{"compound": "zinc-blende indium(III) arsenide", "system": "Pt dopant on an In site (Pt_In)", "method": "r²SCAN+rVV10", "closest platinum–arsenic distance, charge state +1 [Å]": 2.41, "platinum displacement from the lattice site in the +1 charge state [Å]": 0.13, "closest platinum–arsenic distance, charge state 0 [Å]": 2.43, "platinum displacement from the lattice site in the 0 charge state [Å]": 0.08}